| Formula | Symmetry | Case | Theory | DOS within ~0.2 eV of EF [states/eV per atom] | Maximum site-projected spin moment [μ_B] |
|---|---|---|---|---|---|
| cubic CrIr3 | #221 | (111) slab, d_slab = 4.4 Å | mBEEF | 1.141 | 2.706 |